Computed values

r2SCAN+rVV10 with HSE06 band edges gives a film of cubic Ca (111) on hexagonal SrIn2P2 (0001) (remark: this method failed a lab check: a barrier's change between two metals on one substrate) an electron injection barrier of 0.65 eV and a hole injection barrier of 0.35 eV.

r2SCAN+rVV10 with HSE06 band edges gives a film of B1 HoS (100) on monoclinic LaTaO4 (100) (remark: this method failed a lab check: a barrier's change between two metals on one substrate; 4f levels left out) an electron injection barrier of 0.18 eV and a hole injection barrier of 4.82 eV.